Simulation summary

1. Ir<sub>2</sub>Ni<sub>3</sub>Cu<sub>3</sub>Al<sub>8</sub> (space group P4mm, #99), Zn at the Cu position (next to 8 Al, 1 Cu and 5 Ir), sublattice concentration 1/6: DFT-PBEsol density of states N(E) averaged over approximately E<sub>F</sub> ± 0.4 eV 0.337 states/eV per atom
2. AuIn (space group P63/mmc), Pb substituting for In, 1 in 16: r2SCAN+SOC density of states N(E) averaged over approximately E<sub>F</sub> ± 0.4 eV 0.376 states/eV per atom
3. Ta4NbVN6 (space group P-6), neutral Ta vacancy (site 2 of 3), 36-atom cell: DFT-r2SCAN density of states N(E) averaged over approximately E<sub>F</sub> ± 0.4 eV 0.230 states/eV per atom
4. PdNi<sub>2</sub>Se<sub>2</sub> (space group C2/m, #12): BEEF-vdW density of states N(E) averaged over approximately E<sub>F</sub> ± 0.4 eV 0.763 states/eV per atom